Simulation summary

interstitial H in amorphous In-Zn oxide (In:Zn = 2:1), charge -1, as a hydroxyl whose O is bonded to Zn at 2.08 Å, In at 2.17 Å, In at 2.32 Å, with the next O 2.53 Å from H by DFT-r2SCAN (remark: a learned potential made the glass; this method's wavenumbers just missed their lab check) -> harmonic O–H bond-stretching wavenumber 3311 cm-1, O–H distance 0.981 Å, net Bader charge of H 0.48 e
amorphous indium gallium oxide (In:Ga = 3:1 in atomic ratio) with interstitial hydrogen, charge -1, as a hydroxyl whose O is bonded to Ga at 1.90 Å, In at 2.09 Å, with the next O 2.16 Å from H by DFT-r2SCAN (remark: a learned potential made the glass; this method's wavenumbers just missed their lab check) -> harmonic O–H bond-stretching wavenumber 3617 cm-1, O–H distance 0.972 Å, net Bader charge of H 0.61 e
interstitial H in amorphous Ga-Zn oxide (Ga:Zn = 1:2), charge +1, as a hydroxyl whose O is bonded to Zn at 2.03 Å, Zn at 2.12 Å, Zn at 2.13 Å, with the next O 2.23 Å from H by DFT-r2SCAN (remark: a learned potential made the glass; this method's wavenumbers just missed their lab check) -> harmonic O–H bond-stretching wavenumber 3627 cm-1, O–H distance 0.972 Å, net Bader charge of H 0.58 e
H interstitial in amorphous In-Ga-Zn-O (In:Ga:Zn = 1:3:6), charge +1, as a hydroxyl whose O is bonded to Zn at 1.96 Å, In at 2.03 Å, with the next O 1.68 Å from H by DFT-r2SCAN (remark: a learned potential made the glass; this method's wavenumbers just missed their lab check) -> harmonic O–H bond-stretching wavenumber 3130 cm-1, O–H distance 0.993 Å, net Bader charge of H 0.64 e
interstitial H in amorphous In-Ga-Zn oxide (In:Ga:Zn = 2:1:2), charge +1, as a hydroxyl whose O is bonded to In at 2.08 Å, In at 2.15 Å, with the next O 1.74 Å from H by DFT-r2SCAN (remark: a learned potential made the glass; this method's wavenumbers just missed their lab check) -> harmonic O–H bond-stretching wavenumber 3322 cm-1, O–H distance 0.985 Å, net Bader charge of H 0.61 e
H interstitial in amorphous InGaZnO4, charge +1, as a hydroxyl whose O is bonded to Ga at 2.01 Å, Zn at 2.01 Å, Zn at 2.10 Å, with the next O 2.33 Å from H by DFT-r2SCAN (remark: a learned potential made the glass; this method's wavenumbers just missed their lab check) -> harmonic O–H bond-stretching wavenumber 3650 cm-1, O–H distance 0.971 Å, net Bader charge of H 0.59 e
amorphous indium zinc oxide (In:Zn = 5:1 in atomic ratio) with interstitial hydrogen, charge +1, as a hydroxyl whose O is bonded to In at 2.26 Å, In at 2.32 Å, In at 2.41 Å, with the next O 1.88 Å from H by DFT-r2SCAN (remark: a learned potential made the glass; this method's wavenumbers just missed their lab check) -> harmonic O–H bond-stretching wavenumber 3287 cm-1, O–H distance 0.990 Å, net Bader charge of H 0.61 e
amorphous gallium zinc oxide (Ga:Zn = 1:5 in atomic ratio) with interstitial hydrogen, charge +1, as a hydroxyl whose O is bonded to Zn at 2.01 Å, Zn at 2.06 Å, Zn at 2.10 Å, with the next O 2.56 Å from H by DFT-r2SCAN (remark: a learned potential made the glass; this method's wavenumbers just missed their lab check) -> harmonic O–H bond-stretching wavenumber 3705 cm-1, O–H distance 0.968 Å, net Bader charge of H 0.60 e
H interstitial in amorphous In-Ga-Zn-O (In:Ga:Zn = 3:1:1), charge +1, as a hydroxyl whose O is bonded to Zn at 1.97 Å, In at 2.20 Å, with the next O 1.73 Å from H by DFT-r2SCAN (remark: a learned potential made the glass; this method's wavenumbers just missed their lab check) -> harmonic O–H bond-stretching wavenumber 3262 cm-1, O–H distance 0.988 Å, net Bader charge of H 0.61 e
H interstitial in amorphous In-Ga-Zn-O (In:Ga:Zn = 10:1:1), charge +1, as a hydroxyl whose O is bonded to In at 2.12 Å, In at 2.27 Å, In at 2.31 Å, with the next O 1.63 Å from H by DFT-r2SCAN (remark: a learned potential made the glass; this method's wavenumbers just missed their lab check) -> harmonic O–H bond-stretching wavenumber 2976 cm-1, O–H distance 1.002 Å, net Bader charge of H 0.63 e
amorphous indium gallium oxide (In:Ga = 1:1 in atomic ratio) with interstitial hydrogen, charge +1, as a hydroxyl whose O is bonded to Ga at 1.90 Å, In at 2.08 Å, with the next O 2.39 Å from H by DFT-r2SCAN (remark: a learned potential made the glass; this method's wavenumbers just missed their lab check) -> harmonic O–H bond-stretching wavenumber 3741 cm-1, O–H distance 0.966 Å, net Bader charge of H 0.60 e
H interstitial in amorphous In-Ga-Zn-O (In:Ga:Zn = 4:1:1), charge -1, as a hydroxyl whose O is bonded to In at 2.12 Å, In at 2.27 Å, In at 2.48 Å, with the next O 1.69 Å from H by DFT-r2SCAN (remark: a learned potential made the glass; this method's wavenumbers just missed their lab check) -> harmonic O–H bond-stretching wavenumber 3257 cm-1, O–H distance 0.987 Å, net Bader charge of H 0.59 e
interstitial H in amorphous In-Ga-Zn oxide (In:Ga:Zn = 1:4:1), charge -1, as a hydroxyl whose O is bonded to Ga at 2.02 Å, In at 2.17 Å, Zn at 2.23 Å, with the next O 2.36 Å from H by DFT-r2SCAN (remark: a learned potential made the glass; this method's wavenumbers just missed their lab check) -> harmonic O–H bond-stretching wavenumber 3698 cm-1, O–H distance 0.969 Å, net Bader charge of H 0.59 e
interstitial H in amorphous In-Ga-Zn oxide (In:Ga:Zn = 5:1:3), charge -1, as a hydroxyl whose O is bonded to Zn at 2.04 Å, Zn at 2.04 Å, In at 2.26 Å, with the next O 1.81 Å from H by DFT-r2SCAN (remark: a learned potential made the glass; this method's wavenumbers just missed their lab check) -> harmonic O–H bond-stretching wavenumber 3447 cm-1, O–H distance 0.978 Å, net Bader charge of H 0.60 e
H interstitial in amorphous In-Ga-Zn-O (In:Ga:Zn = 1:3:2), charge -1, as a hydroxyl whose O is bonded to Zn at 2.00 Å, Ga at 2.14 Å, In at 2.46 Å, with the next O 2.24 Å from H by DFT-r2SCAN (remark: a learned potential made the glass; this method's wavenumbers just missed their lab check) -> harmonic O–H bond-stretching wavenumber 3662 cm-1, O–H distance 0.970 Å, net Bader charge of H 0.59 e
H interstitial in amorphous In-Ga-Zn-O (In:Ga:Zn = 1:2:1), charge -1, as a hydroxyl whose O is bonded to Ga at 2.09 Å, In at 2.13 Å, In at 2.48 Å, with the next O 1.92 Å from H by DFT-r2SCAN (remark: a learned potential made the glass; this method's wavenumbers just missed their lab check) -> harmonic O–H bond-stretching wavenumber 3725 cm-1, O–H distance 0.964 Å, net Bader charge of H 0.56 e